First-principles data

Ga4Te2SeS, sheet | PBEsol (remark: doubtful) | electron affinity (EA): 3.9 eV
SnS$_{2}$, 2D sheet | HSEsol | electron affinity (EA): 5.0 eV
Hf$_{2}$SSe$_{3}$, 2D sheet | PBEsol | electron affinity (EA): 5.1 eV
Sn$_{3}$S$_{2}$Se$_{4}$, 2D sheet | optB88-vdW (remark: doubtful) | electron affinity (EA): 5.4 eV
Hg$_{6}$Si$_{2}$O$_{7}$, 2D sheet, uniaxial ε = -2.4% along the shortest lattice translation | LDA | electron affinity (EA): 2.8 eV
In$_{4}$Te$_{2}$SeS, 2D sheet | LDA | electron affinity (EA): 4.4 eV
PtS$_{2}$, 2D sheet, +4% equibiaxial in-plane strain | r2SCAN | electron affinity (EA): 4.8 eV
PTeAsSe2, sheet | r2SCAN (remark: doubtful) | electron affinity (EA): 4.6 eV
WSTe, 2D sheet | HSE06 (remark: doubtful) | electron affinity (EA): 2.9 eV
InSe, 2D sheet | PBE+SOC | electron affinity (EA): 4.2 eV
InS, 2D sheet | PBEsol | electron affinity (EA): 4.5 eV
GeSSe, 2D sheet | HSE03 | electron affinity (EA): 5.5 eV
CdI$_{2}$, 2D sheet, +1.6% equibiaxial in-plane strain | PBE+D3 | electron affinity (EA): 3.9 eV
WMoTe$_{4}$, 2D sheet, -0.75% equibiaxial in-plane strain | LDA | electron affinity (EA): 3.8 eV
WS$_{2}$, 2D sheet, lattice parameters set to WSe$_{2}$ values | HSE06@PBE | electron affinity (EA): 4.3 eV
GeSnSe$_{4}$, 2D sheet | WC | electron affinity (EA): 5.6 eV